According to PBEsol+D3(BJ), In4Ga2P3As3 (Cm) (remark: doubtful: it includes the strain energy of another functional's geometry) has an energy of formation of -0.18 eV per atom.
According to MACE-MPA-0+D3(BJ) (machine-learned potential), Ca2ScNbO6 (P4/mmm) has an energy of formation of -3.15 eV per atom.
According to DFT-PBEsol, HfGeSi4P8 (I-4) has an energy of formation of -0.09 eV per atom.
According to revTPSS, HfZr3Se8 (Cmmm) (remark: doubtful: it includes the strain energy of another functional's geometry) has an energy of formation of -1.04 eV per atom.
At the MACE-MPA-0 (machine-learned potential) level, GdGaGe (P-6m2) shows an energy of formation of -0.64 eV per atom.
According to PBE+D3(BJ), Al4TeSeS2 (P3m1) has an energy of formation of -0.64 eV per atom.
At the DFT-PBEsol level, SnO2 (R32) (remark: doubtful: it includes the strain energy of another functional's geometry) shows an energy of formation of -1.29 eV per atom. When SnO2 (tetragonal, P42/mnm) is measured, the formation enthalpy is -580.7 kJ/mol (298 K).
At the DFT-PBE level, MgZnO2 (P3m1) shows an energy of formation of -2.02 eV per atom.
At the DFT (LDA) level, TiTaMoSi6 (P2) shows an energy of formation of -0.61 eV per atom.
According to DFT (LDA), LaTiSi (I41md) has an energy of formation of -0.27 eV per atom.
At the SevenNet-0 (machine-learned potential) level, CaAgAs (P63/mmc) shows an energy of formation of -0.77 eV per atom.
At the PBE+D3(BJ) level, Ba2HgB2O6 (R-3m) (remark: doubtful: it includes the strain energy of another functional's geometry) shows an energy of formation of -2.33 eV per atom.
At the DFT-PBE level, Ag2ZnSnS4 (I-4) (remark: doubtful: it includes the strain energy of another functional's geometry) shows an energy of formation of -0.39 eV per atom.
According to PET-OMat-S (machine-learned potential), MoCo2 (Fd-3m) has an energy of formation of 0.03 eV per atom.
According to PBE+U, Li2HgFeF7 (Imma) has an energy of formation of -2.54 eV per atom.
According to DFT-PBEsol, Mn2P (P-62m) has an energy of formation of -0.59 eV per atom.
At the MACE-MPA-0 (machine-learned potential) level, La2NiZnSb4 (P-4m2) shows an energy of formation of -0.74 eV per atom.
At the PET-OMat-S (machine-learned potential) level, Mn2NiHgAl4 (Pmmm) shows an energy of formation of -0.16 eV per atom.
According to SevenNet-l3i5 (machine-learned potential), Mo2Ru3Co (Cm) has an energy of formation of 0.02 eV per atom.
At the DFT-PBEsol level, Heusler Ni2MgIn (Fm-3m) shows an energy of formation of -0.20 eV per atom.
According to DFT-PBE, Nb2CoAlS2 (Pm) has an energy of formation of -0.65 eV per atom.
According to PET-OMAD-S (machine-learned potential), 4H-GaSe (remark: doubtful: it includes the strain energy of another functional's geometry) has an energy of formation of -0.55 eV per atom. In the lab, GaSe (phase not stated) shows a formation enthalpy of -0.7587 eV/atom (298 K).
According to DFT-PBE, HfTi2NbN4 (P2/m) (remark: doubtful: it includes the strain energy of another functional's geometry) has an energy of formation of -1.50 eV per atom.
According to DFT-PBE, GeO2 (Fm-3m) (remark: doubtful: it includes the strain energy of another functional's geometry) has an energy of formation of -0.90 eV per atom. As measured, GeO2 (phase not stated) has a formation enthalpy of -538 kJ/mol (298 K).